Calculated properties

low-density amorphous structure of InGaZnO₄ at 4.75 grams per cubic centimetre, O atom (bonded to 1 In, 1 Ga and 1 Zn; 3.94 Å from the defect) at an O vacancy holding two H (charge +2; as one H on metal and a hydroxyl; the missing O was bonded to 2 In, 1 Ga and 1 Zn; nearest metals Zn at 2.0 Å, Ga at 2.1 Å, In at 2.6 Å, In at 2.7 Å and Ga at 3.3 Å)
functional: r2SCAN
remark: not checked against measurements; a learned potential made the glass; without the cell's charged background, about 0.2 eV higher per unit of positive charge; with the core hole its sign may differ
initial-state O 1s binding-energy shift (relative to its element's mean in the defect-free film): -0.22 eV
initial-state O 1s binding-energy shift (relative to the same atom without the defect): -0.15 eV